{"formula": "amorphous In-Zn oxide (In:Zn = 1:3)", "case": "Zn atom (bonded to 4 O; 2.38 Å from the defect) at interstitial H (charge +1; as a hydroxyl; nearest metals Zn at 2.4 Å, Zn at 2.5 Å, Zn at 2.7 Å, In at 2.8 Å and Zn at 3.0 Å)", "xc": "r2SCAN meta-GGA", "remark": "not checked against measurements; a learned potential made the glass; without the cell's charged background, about 0.2 eV higher per unit of positive charge; with the core hole its sign may differ", "initial-state Zn 1s binding-energy shift (relative to its element's mean in the defect-free film) [eV]": -0.02, "initial-state Zn 1s binding-energy shift (relative to the same atom without the defect) [eV]": 0.30}
{"formula": "amorphous ternary oxide containing indium and zinc in a mole ratio of 1 to 5", "case": "Zn atom (bonded to 5 O; 3.83 Å from the defect) at an O vacancy (charge +2; the missing O was bonded to 4 Zn; nearest metals Zn at 2.1 Å, Zn at 2.4 Å, Zn at 2.5 Å, Zn at 3.1 Å and Zn at 3.2 Å)", "xc": "r2SCAN meta-GGA", "remark": "not checked against measurements; a learned potential made the glass; includes a lasting rearrangement of the glass; without the cell's charged background, about 0.2 eV higher per unit of positive charge; with the core hole its sign may differ", "initial-state Zn 1s binding-energy shift (relative to its element's mean in the defect-free film) [eV]": -0.15, "initial-state Zn 1s binding-energy shift (relative to the same atom without the defect) [eV]": -0.03}
{"formula": "amorphous ternary oxide containing indium and zinc in a mole ratio of 2 to 1", "case": "Zn atom (bonded to 5 O; 2.36 Å from the defect) at interstitial H (charge -1; as a hydroxyl; nearest metals Zn at 2.1 Å, Zn at 2.4 Å, In at 2.7 Å, In at 2.8 Å and In at 2.9 Å)", "xc": "r2SCAN meta-GGA", "remark": "not checked against measurements; a learned potential made the glass; it may ionize in a larger cell; metals trap two of the electrons, and in HSE06 such forms are almost never as stable as charge +1; without the cell's charged background, about 0.2 eV higher per unit of positive charge; with the core hole its sign may differ", "initial-state Zn 1s binding-energy shift (relative to its element's mean in the defect-free film) [eV]": 0.06, "initial-state Zn 1s binding-energy shift (relative to the same atom without the defect) [eV]": 0.12}
{"formula": "amorphous In-Ga-Zn oxide (In:Ga:Zn = 2:3:1)", "case": "Zn atom (bonded to 5 O; 3.74 Å from the defect) at interstitial H (charge -1; as H on metal; nearest metals Ga at 1.5 Å, Ga at 2.5 Å, Ga at 2.7 Å, In at 2.9 Å and In at 3.2 Å)", "xc": "r2SCAN meta-GGA", "remark": "not checked against measurements; a learned potential made the glass; usually not the lowest form at this charge; without the cell's charged background, about 0.2 eV higher per unit of positive charge; with the core hole its sign may differ", "initial-state Zn 1s binding-energy shift (relative to its element's mean in the defect-free film) [eV]": -0.54, "initial-state Zn 1s binding-energy shift (relative to the same atom without the defect) [eV]": -0.01}
{"formula": "a-InGaZnO₄", "case": "Zn atom (bonded to 4 O; 3.75 Å from the defect) at an O vacancy holding one H (charge -1; as H on metal; the missing O was bonded to 2 Ga and 1 Zn; nearest metals Ga at 1.5 Å, Ga at 1.5 Å, Zn at 2.0 Å, Zn at 3.8 Å and In at 3.8 Å)", "xc": "r2SCAN meta-GGA", "remark": "not checked against measurements; a learned potential made the glass; metals trap two of the electrons, and in HSE06 such forms are almost never as stable as charge +1; without the cell's charged background, about 0.2 eV higher per unit of positive charge; with the core hole its sign may differ", "initial-state Zn 1s binding-energy shift (relative to its element's mean in the defect-free film) [eV]": 0.06, "initial-state Zn 1s binding-energy shift (relative to the same atom without the defect) [eV]": -0.09}
{"formula": "amorphous ternary oxide containing gallium and zinc in a mole ratio of 2 to 1", "case": "Zn atom (bonded to 4 O; 3.86 Å from the defect) at an O vacancy (charge +2; the missing O was bonded to 3 Ga; nearest metals Ga at 2.0 Å, Ga at 2.5 Å, Ga at 3.1 Å, Ga at 3.5 Å and Ga at 3.5 Å)", "xc": "r2SCAN meta-GGA", "remark": "not checked against measurements; a learned potential made the glass; without the cell's charged background, about 0.2 eV higher per unit of positive charge; with the core hole its sign may differ", "initial-state Zn 1s binding-energy shift (relative to its element's mean in the defect-free film) [eV]": 0.23, "initial-state Zn 1s binding-energy shift (relative to the same atom without the defect) [eV]": -0.04}
{"formula": "amorphous InGaZnO_x (In/Ga/Zn molar ratio 2/1/1)", "case": "Zn atom (bonded to 6 O; 3.72 Å from the defect) at an O vacancy with one H 2.2 Å away (charge -1; as H on metal; the missing O was bonded to 1 In and 2 Ga; the metals nearest to the vacant site are Ga at 1.0 Å, Ga at 1.8 Å, In at 2.7 Å, In at 3.0 Å and Zn at 3.4 Å)", "xc": "r2SCAN meta-GGA", "remark": "not checked against measurements; a learned potential made the glass; metals trap two of the electrons, and in HSE06 such forms are almost never as stable as charge +1; without the cell's charged background, about 0.2 eV higher per unit of positive charge; with the core hole its sign may differ", "initial-state Zn 1s binding-energy shift (relative to its element's mean in the defect-free film) [eV]": -0.23, "initial-state Zn 1s binding-energy shift (relative to the same atom without the defect) [eV]": 0.15}
{"formula": "amorphous In-Ga-Zn oxide (In:Ga:Zn = 2:1:3)", "case": "Zn atom (bonded to 4 O; 3.07 Å from the defect) at an O vacancy (charge 0; the missing O was bonded to 1 Ga and 2 Zn; nearest metals Ga at 1.4 Å, Zn at 1.5 Å, Zn at 2.1 Å, Zn at 3.1 Å and In at 3.5 Å)", "xc": "r2SCAN meta-GGA", "remark": "not checked against measurements; a learned potential made the glass; with the core hole its sign may differ", "initial-state Zn 1s binding-energy shift (relative to its element's mean in the defect-free film) [eV]": 0.33, "initial-state Zn 1s binding-energy shift (relative to the same atom without the defect) [eV]": 0.11}
{"formula": "amorphous ternary oxide containing gallium and zinc in a mole ratio of 1 to 5", "case": "Zn atom (bonded to 4 O; 3.25 Å from the defect) at an O vacancy holding one H (charge +1; as H on metal; the missing O was bonded to 1 Ga and 2 Zn; nearest metals Ga at 1.8 Å, Zn at 1.9 Å, Zn at 2.4 Å, Zn at 3.3 Å and Zn at 3.6 Å)", "xc": "r2SCAN meta-GGA", "remark": "not checked against measurements; a learned potential made the glass; without the cell's charged background, about 0.2 eV higher per unit of positive charge; with the core hole its sign may differ", "initial-state Zn 1s binding-energy shift (relative to its element's mean in the defect-free film) [eV]": -0.41, "initial-state Zn 1s binding-energy shift (relative to the same atom without the defect) [eV]": 0.15}
{"formula": "amorphous ternary oxide containing gallium and zinc in a mole ratio of 1 to 1", "case": "Zn atom (bonded to 4 O; to 5 O without the defect; 1.90 Å from the defect) at an O vacancy (charge 0; the missing O was bonded to 1 Ga and 2 Zn; nearest metals Zn at 1.4 Å, Ga at 1.7 Å, Zn at 1.9 Å, Ga at 3.1 Å and Ga at 3.4 Å)", "xc": "r2SCAN meta-GGA", "remark": "not checked against measurements; a learned potential made the glass; with the core hole its sign may differ", "initial-state Zn 1s binding-energy shift (relative to its element's mean in the defect-free film) [eV]": 0.98, "initial-state Zn 1s binding-energy shift (relative to the same atom without the defect) [eV]": 0.82}
{"formula": "amorphous InGaZnO_x (In/Ga/Zn molar ratio 1/3/2)", "case": "Zn atom (bonded to 4 O; 2.57 Å from the defect) at interstitial H (charge +1; as a hydroxyl; nearest metals Ga at 2.4 Å, Zn at 2.6 Å, Ga at 2.7 Å, Ga at 2.9 Å and Zn at 3.0 Å)", "xc": "r2SCAN meta-GGA", "remark": "not checked against measurements; a learned potential made the glass; without the cell's charged background, about 0.2 eV higher per unit of positive charge; with the core hole its sign may differ", "initial-state Zn 1s binding-energy shift (relative to its element's mean in the defect-free film) [eV]": -0.30, "initial-state Zn 1s binding-energy shift (relative to the same atom without the defect) [eV]": 0.03}
{"formula": "amorphous In-Zn oxide (In:Zn = 1:2)", "case": "Zn atom (with a share of the trapped electrons; neighbours O at 1.97, 2.03 and 2.06 Å; nearest metal In at 2.64 Å; 1.96 Å from the defect) at an O vacancy with one H 4.2 Å away (charge -1; as H on metal; the missing O was bonded to 2 In and 2 Zn; the metals nearest to the vacant site are In at 1.6 Å, Zn at 2.0 Å, Zn at 2.5 Å, In at 3.1 Å and Zn at 3.3 Å)", "xc": "r2SCAN meta-GGA", "remark": "not checked against measurements; a learned potential made the glass; it may ionize in a larger cell; metals trap two of the electrons, and in HSE06 such forms are almost never as stable as charge +1; without the cell's charged background, about 0.2 eV higher per unit of positive charge; with the core hole its sign may differ", "initial-state Zn 1s binding-energy shift (relative to its element's mean in the defect-free film) [eV]": 0.61, "initial-state Zn 1s binding-energy shift (relative to the same atom without the defect) [eV]": 0.76}
{"formula": "amorphous InGaZnO_x (In/Ga/Zn molar ratio 1/1/2)", "case": "Zn atom (bonded to 4 O; 2.84 Å from the defect) at an O vacancy with one H 3.4 Å away (charge -1; as H on metal; the missing O was bonded to 1 Ga and 3 Zn; the metals nearest to the vacant site are Zn at 1.5 Å, Ga at 1.6 Å, Zn at 2.8 Å, Zn at 3.3 Å and Zn at 3.4 Å)", "xc": "r2SCAN meta-GGA", "remark": "not checked against measurements; a learned potential made the glass; metals trap two of the electrons, and in HSE06 such forms are almost never as stable as charge +1; without the cell's charged background, about 0.2 eV higher per unit of positive charge; with the core hole its sign may differ", "initial-state Zn 1s binding-energy shift (relative to its element's mean in the defect-free film) [eV]": 0.36, "initial-state Zn 1s binding-energy shift (relative to the same atom without the defect) [eV]": 0.22}
{"formula": "amorphous ternary oxide containing gallium and zinc in a mole ratio of 1 to 2", "case": "Zn atom (bonded to 4 O; 3.33 Å from the defect) at interstitial H (charge +1; as a hydroxyl; nearest metals Zn at 2.3 Å, Zn at 2.4 Å, Ga at 2.6 Å, Zn at 2.7 Å and Zn at 3.1 Å)", "xc": "r2SCAN meta-GGA", "remark": "not checked against measurements; a learned potential made the glass; includes a lasting rearrangement of the glass; without the cell's charged background, about 0.2 eV higher per unit of positive charge; with the core hole its sign may differ", "initial-state Zn 1s binding-energy shift (relative to its element's mean in the defect-free film) [eV]": -0.06, "initial-state Zn 1s binding-energy shift (relative to the same atom without the defect) [eV]": -0.01}
{"formula": "amorphous ternary oxide containing indium and zinc in a mole ratio of 5 to 1", "case": "Zn atom (bonded to 4 O; 2.36 Å from the defect) at interstitial H (charge +1; as a hydroxyl; nearest metals Zn at 2.4 Å, In at 2.6 Å, In at 2.7 Å, In at 3.0 Å and In at 3.1 Å)", "xc": "r2SCAN meta-GGA", "remark": "not checked against measurements; a learned potential made the glass; without the cell's charged background, about 0.2 eV higher per unit of positive charge; with the core hole its sign may differ", "initial-state Zn 1s binding-energy shift (relative to its element's mean in the defect-free film) [eV]": -0.14, "initial-state Zn 1s binding-energy shift (relative to the same atom without the defect) [eV]": 0.02}
{"formula": "amorphous InGaZnO_x (In/Ga/Zn molar ratio 1/1/4)", "case": "Zn atom (bonded to 3 O; to 4 O without the defect; 1.76 Å from the defect) at an O vacancy holding one H (charge -1; as H on metal; the missing O was bonded to 1 In and 2 Zn; nearest metals Zn at 1.6 Å, Zn at 1.8 Å, In at 1.8 Å, Zn at 2.8 Å and In at 2.9 Å)", "xc": "r2SCAN meta-GGA", "remark": "not checked against measurements; a learned potential made the glass; metals trap two of the electrons, and in HSE06 such forms are almost never as stable as charge +1; without the cell's charged background, about 0.2 eV higher per unit of positive charge; with the core hole its sign may differ", "initial-state Zn 1s binding-energy shift (relative to its element's mean in the defect-free film) [eV]": 1.01, "initial-state Zn 1s binding-energy shift (relative to the same atom without the defect) [eV]": 0.86}